First-principles data

Compound  System  Method  Remark  Average atoms-in-molecules (AIM) charge per cation in cation layer 1 [e]  Average atoms-in-molecules (AIM) charge per cation in cation layer 2 [e]  Average atoms-in-molecules (AIM) charge per cation in cation layer 3 [e]  Average atoms-in-molecules (AIM) charge per cation in cation layer 4 [e]  Average atoms-in-molecules (AIM) charge per cation in cation layer 5 [e]  Average atoms-in-molecules (AIM) charge per cation in cation layer 6 [e]
slab of Pca2_1 Hf0.5Zr0.5O2(111) in contact on both sides with the (111) surface of short-circuited iridium electrodes  6 cation planes thick, ordered alloy, fcc Ir strained to fit the film, abrupt single-domain model, polarization counted from cubic fluorite, polarized from bottom to top, with one O vacancy just above cation plane 4 from the bottom (by its place in the cubic fluorite), on a site that is threefold in the bulk, one per 45 Å², neutral cell, planes counted from the interface that the polarization points away from  r2SCAN+rVV10  not checked against measurements; the defect may be spread over several sites  2.56  2.67  2.68  2.67  2.67  2.54